First-principles data

Crystal & System & Functional & Remark & Result \\
\hline
non-crystalline In-Ga oxide of metal composition In:Ga = 1:5 & Ga atom (bonded to 4 O; 3.59 Å from the defect) (the lower in coupling of 2 such) at an O vacancy holding one H (charge +1; as H on metal; the missing O was bonded to 3 Ga; nearest metals Ga at 1.9 Å, Ga at 2.1 Å, Ga at 2.4 Å, Ga at 3.4 Å and Ga at 3.6 Å) & HSE06 on r²SCAN geometries & such values missed their lab check; a learned potential made the glass; includes a lasting rearrangement of the glass; the sign means little, as η is near 1 & quadrupole coupling C_Q of ⁷¹Ga 19.8 MHz \\
a-Ga$_2$O$_3$ & Ga atom (with a share of the trapped electrons; neighbours O at 1.90 and 1.95 Å; H at 1.68 Å; nearest metal Ga at 2.47 Å; 1.2 Å from the defect) at an O vacancy with one H 2.4 Å away (charge -1; as H on metal; the missing O was bonded to 4 Ga; the metals nearest to the vacant site are Ga at 1.2 Å, Ga at 1.5 Å, Ga at 3.2 Å, Ga at 3.4 Å and Ga at 3.4 Å) & LAK on r²SCAN geometries & such values missed their lab check; a learned potential made the glass; metals trap two of the electrons & quadrupole coupling C_Q of ⁷¹Ga -26.7 MHz; field-gradient asymmetry η 0.77 \\
InGaZnO$_4$ (amorphous, low density, 5.53 g/cm³) & Ga atom (neighbours O at 1.84, 1.84, 1.84 and 1.85 Å; nearest metal Zn at 2.98 Å; 3.2 Å from the defect) at interstitial H (charge +1; as a hydroxyl; nearest metals In at 2.7 Å, In at 2.8 Å, In at 3.0 Å, Ga at 3.2 Å and Ga at 3.3 Å) & HSE06 on r²SCAN geometries & such values missed their lab check; a learned potential made the glass; includes a lasting rearrangement of the glass; the sign means little, as η is near 1 & quadrupole coupling C_Q of ⁷¹Ga 13.9 MHz; field-gradient asymmetry η 0.93 \\
non-crystalline Ga-Zn oxide of metal composition Ga:Zn = 5:1 & Ga atom (bonded to 4 O; 3.95 Å from the defect) at an O vacancy (charge 0; the missing O was bonded to 1 Ga and 2 Zn; nearest metals Ga at 1.5 Å, Zn at 1.6 Å, Zn at 2.5 Å, Ga at 3.2 Å and Ga at 3.5 Å) & LAK on r²SCAN geometries & such values missed their lab check; a learned potential made the glass; the sign means little, as η is near 1 & quadrupole coupling C_Q of ⁷¹Ga 12.8 MHz \\
a-InGaZnO (In:Ga:Zn = 1:4:1) & Ga atom (bonded to 6 O at 1.92 to 2.12 Å), defect-free, quenched sample 7 & LAK on r²SCAN geometries & such values missed their lab check; a learned potential made the glass; the sign means little, as η is near 1 & quadrupole coupling C_Q of ⁷¹Ga -9.4 MHz \\
a-InGaZnO (In:Ga:Zn = 5:1:3) & Ga atom (bonded to 5 O; to 4 O without the defect; 2.76 Å from the defect) at interstitial H (charge -1; as a hydroxyl; nearest metals Zn at 2.3 Å, In at 2.6 Å, Ga at 2.8 Å, In at 2.9 Å and Zn at 3.0 Å) & r2SCAN & such values missed their lab check; a learned potential made the glass; it may ionize in a larger cell; metals trap two of the electrons, and in HSE06 such forms are almost never as stable as charge +1 & quadrupole coupling C_Q of ⁷¹Ga 9.6 MHz; field-gradient asymmetry η 0.10 \\
amorphous In-Ga oxide (In:Ga = 1:1) & Ga atom (bonded to 6 O; 2.74 Å from the defect) at interstitial H (charge -1; as a hydroxyl; nearest metals Ga at 2.3 Å, In at 2.6 Å, In at 2.7 Å, Ga at 2.7 Å and Ga at 2.7 Å) & HSE06 on r²SCAN geometries & such values missed their lab check; a learned potential made the glass; metals trap two of the electrons, and in HSE06 such forms are almost never as stable as charge +1; includes a lasting rearrangement of the glass & quadrupole coupling C_Q of ⁷¹Ga -19.6 MHz \\
a-InGaZnO (In:Ga:Zn = 1:1:2) & Ga atom (bonded to 4 O at 1.83 to 1.91 Å) (the lower in coupling of 2 such), defect-free, quenched sample 8 & LAK on r²SCAN geometries & such values missed their lab check; a learned potential made the glass & quadrupole coupling C_Q of ⁷¹Ga -10.3 MHz \\
a-InGaZnO (In:Ga:Zn = 2:3:1) & Ga atom (bonded to 4 O; 3.94 Å from the defect) at an O vacancy with one H 2.9 Å away (charge -1; as H on metal; the missing O was bonded to 2 In and 2 Ga; the metals nearest to the vacant site are Zn at 0.9 Å, In at 2.2 Å, In at 2.4 Å, Ga at 2.6 Å and Zn at 3.4 Å) & LAK on r²SCAN geometries & such values missed their lab check; a learned potential made the glass; metals trap two of the electrons, and in HSE06 such forms are almost never as stable as charge +1; the sign means little, as η is near 1 & quadrupole coupling C_Q of ⁷¹Ga -11.8 MHz \\
a-InGaZnO (In:Ga:Zn = 1:3:2) & Ga atom (bonded to 5 O; to 4 O without the defect; 3.17 Å from the defect) at an O vacancy (charge +2; the missing O was bonded to 2 Ga and 1 Zn; nearest metals Ga at 1.9 Å, Zn at 2.1 Å, Ga at 2.6 Å, Ga at 3.2 Å and Zn at 3.3 Å) & LAK on r²SCAN geometries & such values missed their lab check; a learned potential made the glass & quadrupole coupling C_Q of ⁷¹Ga -27.9 MHz \\
amorphous Ga-Zn oxide (Ga:Zn = 1:1) & Ga atom (bonded to 4 O; 3.78 Å from the defect) at interstitial H (charge -1; as a hydroxyl; nearest metals Zn at 2.4 Å, Ga at 2.4 Å, Zn at 2.4 Å, Zn at 2.6 Å and Ga at 3.2 Å) & HSE06 on r²SCAN geometries & such values missed their lab check; a learned potential made the glass; metals trap two of the electrons; includes a lasting rearrangement of the glass & quadrupole coupling C_Q of ⁷¹Ga -14.6 MHz \\
non-crystalline Ga-Zn oxide of metal composition Ga:Zn = 2:1 & Ga atom (with a share of the trapped electrons; neighbours O at 1.87, 1.89 and 1.97 Å; nearest metal Ga at 2.43 Å; 3.09 Å from the defect) at interstitial H (charge -1; as a hydroxyl; nearest metals Ga at 2.5 Å, Ga at 2.5 Å, Ga at 2.6 Å, Ga at 3.0 Å and Ga at 3.1 Å) & r2SCAN & such values missed their lab check; a learned potential made the glass; metals trap two of the electrons; includes a lasting rearrangement of the glass; the sign means little, as η is near 1 & quadrupole coupling C_Q of ⁷¹Ga 23.2 MHz; field-gradient asymmetry η 0.85 \\
a-InGaZnO (In:Ga:Zn = 2:1:1) & Ga atom (bonded to 4 O at 1.81 to 1.95 Å) (the higher in coupling of 2 such), defect-free, quenched sample 8 & r²SCAN with semicore states & such values missed their lab check; a learned potential made the glass & quadrupole coupling C_Q of ⁷¹Ga 24.7 MHz \\
a-InGaZnO (In:Ga:Zn = 3:1:1) & Ga atom (bonded to 5 O; 3.82 Å from the defect) at an O vacancy holding two H (charge 0; as two H on metals; the missing O was bonded to 1 In and 2 Ga; nearest metals Ga at 2.0 Å, Ga at 2.2 Å, In at 2.7 Å, In at 3.4 Å and In at 3.6 Å) & LAK on r²SCAN geometries & such values missed their lab check; a learned potential made the glass; the sign means little, as η is near 1 & quadrupole coupling C_Q of ⁷¹Ga 17.7 MHz \\
non-crystalline In-Ga oxide of metal composition In:Ga = 1:2 & Ga atom (bonded to 4 O; 3.50 Å from the defect) (the lower in coupling of 2 such) at an O vacancy holding two H (charge +2; as one H on metal and a hydroxyl; the missing O was bonded to 2 In and 1 Ga; nearest metals Ga at 1.9 Å, In at 2.7 Å, Ga at 3.0 Å, Ga at 3.2 Å and In at 3.4 Å) & r2SCAN & such values missed their lab check; a learned potential made the glass & quadrupole coupling C_Q of ⁷¹Ga 17.3 MHz; field-gradient asymmetry η 0.45 \\
a-InGaZnO (In:Ga:Zn = 1:3:6) & Ga atom (neighbours O at 1.79, 1.84, 1.84 and 1.89 Å; nearest metal Ga at 3.00 Å; 3.64 Å from the defect) at an O vacancy (charge +2; the missing O was bonded to 1 Ga and 3 Zn; nearest metals Zn at 1.7 Å, Ga at 2.3 Å, Ga at 2.6 Å, Zn at 2.8 Å and Zn at 2.8 Å) & r2SCAN & such values missed their lab check; a learned potential made the glass; includes a lasting rearrangement of the glass & quadrupole coupling C_Q of ⁷¹Ga 15.9 MHz; field-gradient asymmetry η 0.21 \\
amorphous In-Ga-Zn oxide (In:Ga:Zn = 4:2:3) & Ga atom (bonded to 5 O; to 4 O without the defect; 3.51 Å from the defect) at an O vacancy (charge 0; the missing O was bonded to 2 In and 1 Zn; nearest metals In at 1.8 Å, Zn at 2.0 Å, In at 2.1 Å, In at 3.5 Å and Ga at 3.5 Å) & r2SCAN & such values missed their lab check; a learned potential made the glass & quadrupole coupling C_Q of ⁷¹Ga -17.4 MHz; field-gradient asymmetry η 0.80 \\
a-InGaZnO (In:Ga:Zn = 1:2:1) & Ga atom (bonded to 5 O; 3.95 Å from the defect) at interstitial H (charge -1; as H on metal; nearest metals Zn at 1.6 Å, Ga at 1.8 Å, Ga at 2.6 Å, Ga at 3.2 Å and In at 3.2 Å) & LAK on r²SCAN geometries & such values missed their lab check; a learned potential made the glass; usually not the lowest form at this charge; includes a lasting rearrangement of the glass & quadrupole coupling C_Q of ⁷¹Ga -18.1 MHz \\
non-crystalline In-Ga oxide of metal composition In:Ga = 3:1 & Ga atom (bonded to 4 O at 1.81 to 1.85 Å), defect-free, quenched sample 5 & LAK on r²SCAN geometries & such values missed their lab check; a learned potential made the glass; the sign means little, as η is near 1 & quadrupole coupling C_Q of ⁷¹Ga -12.9 MHz \\
a-InGaZnO (In:Ga:Zn = 3:2:1) & Ga atom (bonded to 5 O; 2.49 Å from the defect) at interstitial H (charge +1; as a hydroxyl; nearest metals Ga at 2.5 Å, In at 2.6 Å, In at 2.8 Å, In at 3.1 Å and In at 3.3 Å) & LAK on r²SCAN geometries & such values missed their lab check; a learned potential made the glass & quadrupole coupling C_Q of ⁷¹Ga -14.0 MHz \\
non-crystalline In-Ga oxide of metal composition In:Ga = 2:1 & Ga atom (bonded to 5 O at 1.89 to 2.00 Å), defect-free, quenched sample 3 & LAK on r²SCAN geometries & such values missed their lab check; a learned potential made the glass & quadrupole coupling C_Q of ⁷¹Ga 15.2 MHz \\
non-crystalline Ga-Zn oxide of metal composition Ga:Zn = 1:2 & Ga atom (bonded to 4 O; 3.34 Å from the defect) at interstitial H (charge +1; as a hydroxyl; nearest metals Zn at 2.4 Å, Zn at 2.5 Å, Zn at 2.6 Å, Zn at 3.2 Å and Zn at 3.2 Å) & HSE06 on r²SCAN geometries & such values missed their lab check; a learned potential made the glass & quadrupole coupling C_Q of ⁷¹Ga 20.2 MHz \\
a-InGaZnO (In:Ga:Zn = 10:1:1) & Ga atom (bonded to 4 O at 1.82 to 1.87 Å), defect-free, quenched sample 7 & r²SCAN with semicore states & such values missed their lab check; a learned potential made the glass & quadrupole coupling C_Q of ⁷¹Ga -12.3 MHz \\
a-InGaZnO (In:Ga:Zn = 2:1:3) & Ga atom (bonded to 4 O; 3.66 Å from the defect) at an O vacancy with two H 3.6 and 3.9 Å away (charge +2; as one H on metal and a hydroxyl; the missing O was bonded to 1 In and 3 Zn; the metals nearest to the vacant site are Zn at 1.7 Å, Zn at 2.2 Å, Zn at 2.2 Å, In at 2.5 Å and Zn at 3.0 Å) & r2SCAN & such values missed their lab check; a learned potential made the glass; the sign means little, as η is near 1 & quadrupole coupling C_Q of ⁷¹Ga -8.0 MHz; field-gradient asymmetry η 0.90 \\